crystal; space group; system; method; result
tetragonal BaGaLiP2; I-4m2; -; PBEsol; "lattice parameter along the a axis 3.972 Å; c 13.07 Å; theoretical density 4.443 g/cm3; average nearest-neighbor distance ⟨dNN⟩ 2.634 Å; shortest Ba nearest-neighbour distance 3.349 Å; longest Ba–neighbour distance in the first coordination sphere 3.349 Å"
trigonal Se4SnTi; P3m1; +1% biaxial strain in the (0001) plane; PBE+D3(BJ); "lattice parameter along the a axis 3.712 Å; c 11.88 Å; theoretical density 5.648 g/cm3; average nearest-neighbor distance ⟨dNN⟩ 2.643 Å; shortest Se nearest-neighbour distance 2.588 Å; longest Se–neighbour distance in the first coordination sphere 2.699 Å"